Computed values

1. Mn-Pd compound Mn3Pd7 (C2/m): r2SCAN meta-GGA net moment 0.00 μB/atom